Calculated properties

| crystal | symmetry | theory | remark | result | experiment |
|---|---|---|---|---|---|
| Ca2MgNi3Ge4 | P-4m2, tetragonal | DFT (r2SCAN) | - | width of hyperbolic range 0.00 eV; mean interband ε2 from 800 to 2500 nm 31 | - |
| Cs3Sm2HoTe6 | C2/m, monoclinic | r2SCAN+rVV10 | 4f levels left out | calculated least direct gap 2.06 eV; calculated band gap with spin-orbit coupling 1.20 eV; calculated least direct gap with spin-orbit coupling 1.93 eV | - |
| MgSn2Bi | P21/m | r2SCAN+rVV10 | - | states at the Fermi level per eV per atom of its element (Sn 5s) 0.072; states at the Fermi level per eV per atom of its element (Sn 5p) 0.35; states at the Fermi level per eV per atom of its element (Bi 6s) 0.021; states at the Fermi level per eV per atom of its element (Bi 6p) 0.32 | - |
| Cu3(PO4)2 | P-3m1 | hybrid DFT (HSE06) | - | calculated least direct gap 3.93 eV | - |
| Tl2ZnMnF6 | Fm-3m, cubic | r2SCAN+U | - | sizes of spin moments (with spin-orbit coupling, Mn) 4.28 μB | - |
| CuScW2O8 | C2/c | DFT (r2SCAN) | - | electrons per atom (filled shells, O 2p) 4.9; band centre from the valence band top (filled shells, O 2p) -5.17 eV | - |
| CaCoRhB2 | I-4m2, tetragonal | DFT (r2SCAN) | - | mean interband ε2 from 800 to 2500 nm 28 | - |
| Pr6MoO12 | R-3, rhombohedral | DFT (r2SCAN) | - | electron density of states mass 13 m_e; effective density of conduction states at 300 K 1.2e+21 per cm³; distance to the next conduction band 0.03 eV; hole mass 3.7 m_e; hole density of states mass 11 m_e; effective density of valence states at 300 K 9.1e+20 per cm³ | - |
| TlPb2PuBr8 | P2/m, monoclinic | r2SCAN+U | - | formation energy -1.33 eV/atom | - |
| MnF3·3H2O | P21/c, monoclinic | r2SCAN+U+rVV10 | - | energy above hull 0.0 meV/atom; density 2.29 g/cm³ | MnF3(H2O)3 (NiSnCl6(H2O)6 (I6_1) type, R-3): density = 2.114 g/cm³ (powder, X-ray density) |
| YRhAu2 | I-4m2, tetragonal | DFT (r2SCAN) | - | unscreened plasma energy of free electrons 4.29 eV; least unscreened plasma energy over polarisations 3.96 eV; lowest plasmon 11.17 eV; sunlight absorbed by an opaque piece 46 %; daylight through a 10 nm film 20 %; width of hyperbolic range 0.00 eV | - |
| Nb6Ni16Ge7 | Fm-3m | DFT (r2SCAN) | - | calculated band gap 0.00 eV | - |